{"compound": "GaAl₃P₄", "space_group": "P4̄3m", "system": "Re incorporated on the Al sublattice, ordered alloy", "method": "DD-RSH-CAM", "closest rhenium–phosphorus distance, charge state -1 [Å]": 2.30, "Re off-site displacement, q = -1 [Å]": 0.07}